Simulation summary

Fe6PtAu (space group P4/mmm) by AM05 (remark: doubtful: it includes the strain energy of another functional's geometry) → E_f 0.04 eV per atom
cubic Fe₃In (space group Pm3̄m) by GGA-PBEsol → E_f 0.14 eV per atom